Computed values

With DFT-r2SCAN, we obtain for Y2RuIr3 (space group R-3m) a bulk modulus of 202 GPa.
With DFT-r2SCAN, we obtain for a (116)-oriented PtZn3 surface (space group I4/mmm) a work function of 4.5 eV.